Calculated properties

Q: What does DFT (LDA) give for monoclinic Zr₄AsSe₂S₃ in C2/m (remark: doubtful: it includes the strain energy of another functional's geometry)?
A: The formation energy is -1.56 eV atom⁻¹.

Task: estimate the r2SCAN+rVV10 result for a neutral Mg interstitial in MgCd2Se3 in Cm (24-atom cell, from the pure elements).
Answer: defect formation enthalpy ΔHf 1.42 eV

Task: estimate the HSEsol result for an In_Mo center in GaMo₂C MAX phase (1 in every 16 substituted).
Answer: average DOS within approximately ±0.4 eV of the Fermi level 0.430 states/eV per atom

Task: estimate the HSE06+D3 result for a sheet of In2Ga6Se7S in Cm (1 layer).
Answer: electron affinity 3.61 eV

Q: What does DFT-r2SCAN give for rhombohedral Cu₆Co in R-3?
A: The a is 6.702 Å, the unit-cell edge length c is 6.199 Å, the calculated density is 9.093 g cm⁻³, the mean distance to the closest neighbouring atom is 2.529 Å and the Co–neighbour distance averaged over the 12 closest atoms is 2.533 Å.

Q: What does DFT (LDA) give for a two-dimensional crystal of monoclinic Hf₃ScTe₈ in C2/m (1 monolayer) (remark: doubtful)?
A: The electron work function is 5.55 eV.

Q: What does DFT-PBEsol give for tetragonal RuCoYGe₂ in I-4m2?
A: The formation energy is -0.67 eV atom⁻¹.

Q: What does HSE06+D3(BJ) give for a neutral V_Te center (site 3 of 3) in trigonal ordered HfSe₁.₄Te₀.₆ in P3m1 (45-atom supercell)?
A: The average DOS within approximately ±0.4 eV of the Fermi level is 0.245 states/eV per atom.

Q: What does MACE-MPA-0+D3(BJ) (machine-learned potential) give for tetragonal ordered YOBr₀.₅I₀.₅ in P4mm (remark: doubtful: it relaxed to a cell whose proportions differ from the given one's by over 8%)?
A: The lowest zone-center optical phonon frequency (negative if imaginary) is 71.78 cm^-1.

Task: estimate the optB88-vdW result for an As_Sb center in A15 V₃Sb (1 in every 8 substituted).
Answer: average DOS within approximately ±0.4 eV of the Fermi level 0.877 states/eV per atom

Q: What does DFT-PBEsol give for a neutral Pd vacancy (next to 4 Cu and 8 Pd) in Pd6CuBi in P4/mmm (32-atom cell)?
A: The average DOS within approximately ±0.4 eV of the Fermi level is 0.886 states/eV per atom.

Q: What does r2SCAN+D3(BJ) give for a neutral V vacancy in VIr7 in Fm-3m (32-atom cell)?
A: The average DOS within approximately ±0.4 eV of the Fermi level is 0.800 states/eV per atom.

Task: estimate the vdW-DF2 result for a tetragonal Co₂B(100) slab in I4/mcm (9.8 Å thick film) (remark: doubtful: it includes the strain energy of another functional's geometry).
Answer: surface energy γ 2.44 J/m²

Q: What does DFT-r2SCAN give for a sheet of Ti2Sn2SSe7 in Cm (2 layers)?
A: The electron work function is 6.02 eV.

Q: What does DFT-r2SCAN give for a cubic IrFeTi₂(110) slab in Fm-3m (4.3 Å thick film) (remark: doubtful)?
A: The average DOS within approximately ±0.2 eV of the Fermi level is 1.051 states/eV per atom, the spin polarization around the Fermi energy is -41.43 % and the maximum local spin moment is 2.462 μ_B.

Task: estimate the GAM result for tetragonal Ni₃PtFe₃ in I4mm.
Answer: average DOS within approximately ±0.4 eV of the Fermi level 0.989 states/eV per atom, spin polarization around the Fermi energy -65.93 % and maximum local spin moment 2.935 μ_B

Q: What does DFT-r2SCAN give for tetragonal Cu₂AuMg in I4/mmm?
A: The average DOS within approximately ±0.2 eV of the Fermi level is 0.281 states/eV per atom and the ⟨vF⟩ is 11.40 10⁵ m/s.

Q: What does TASK give for a neutral Hᵢ center in tetragonal MgFr₂H₄ in I4/mmm (35-atom supercell) (remark: doubtful: differences from other cells or methods may come from unequal k-meshes, smearings or other settings)?
A: The maximum local spin moment is 0.382 μ_B.

Q: What does r2SCAN+SOC give for a tetragonal Al₂Ag₂Sr(100) slab in I4/mmm (8.7 Å thick film) (remark: doubtful: it includes the strain energy of another functional's geometry)?
A: The surface energy γ is 0.96 J/m².

Q: What does DFT-HSE06 give for an Ag_In center in tetragonal InYb₂Ge₂ in P4/mbm (1 in every 6 substituted) (remark: doubtful)?
A: The average DOS within approximately ±0.4 eV of the Fermi level is 0.426 states/eV per atom.

Task: estimate the HSE03 result for a tetragonal Pt₂Co(110) slab in I4/mmm (5.7 Å thick film).
Answer: average DOS within approximately ±0.2 eV of the Fermi level 0.506 states/eV per atom, spin polarization around the Fermi energy -16.40 % and maximum local spin moment 2.581 μ_B

Task: estimate the DFT-HSE06 result for orthorhombic ZnCd₅STe₅ in Pmm2.
Answer: computed widest DOS gap near the Fermi level EF 1.469 eV and computed ε(lowest unoccupied) − ε(highest occupied) 1.469 eV

Task: estimate the DFT-PBEsol result for rhombohedral Ni₃Fe₄ in R3m.
Answer: lowest zone-center optical phonon frequency (negative if imaginary) 17.01 cm^-1

Q: What does DFT (LDA) give for Ag3AuO6 in P1 (remark: doubtful: it includes the strain energy of another functional's geometry)?
A: The formation energy referenced to the Fdd2 phases of Ag₂O₃ and Au₂O₃ is -8.416 meV per atom.